Calculated properties

Ba5Al5Sn intermetallic (P-6m2, hexagonal), Cd on the Sn site, substitution level 1/4 / WC (remark: doubtful: it includes the strain energy of another functional's geometry) / substitution energy E_sub 1.75 eV
Ca2OsInO6 (P21/c) / r²SCAN+D3(BJ)-ATM (remark: not the ground state) / highest spin moment of any atom 1.627 Bohr magnetons
PbO (lead monoxide) (Pnma, orthorhombic), free-standing 2D crystal, thickness 1 layer / rev-vdW-DF2 / ionization potential 4.89 eV
ScRhIn5 intermetallic (P4/mmm, tetragonal), Nb on the Sc site, substitution level 1/4 / HSE06 (remark: doubtful: it includes the strain energy of another functional's geometry) / substitution energy E_sub 2.10 eV